Task: estimate the DFT (LDA) result for Cs3K2AgSb2 (cesium potassium silver antimonide) [R-3m].
Answer: theoretical electronic band gap 1.2 eV

Task: estimate the DFT-PBEsol result for WNbMoAl intermetallic [P4mm].
Answer: theoretical electronic band gap 0.0 eV

Task: estimate the DFT-HSE06 result for Zr3Pd4As4 (zirconium palladium arsenide) [I-42m].
Answer: theoretical electronic band gap 0.8 eV

Q: What does DFT (LDA) give for NaRa2O6Br [Fm-3m]?
A: The theoretical electronic band gap is 0.9 eV.

Task: estimate the SCAN result for Mg4AuSn intermetallic [I422].
Answer: theoretical electronic band gap 0.0 eV

Q: What does r2SCAN+rVV10 give for ZnGaAl [F-43m]?
A: The theoretical electronic band gap is 0.0 eV.

Q: What does DFT-PBEsol give for double perovskite NaLa2TaO6 (-2.4% biaxial strain in the (010) plane)?
A: The theoretical electronic band gap is 3.9 eV.

Task: estimate the DFT-PBEsol result for La3Au3Sb2AsH3 [R3].
Answer: theoretical electronic band gap 0.3 eV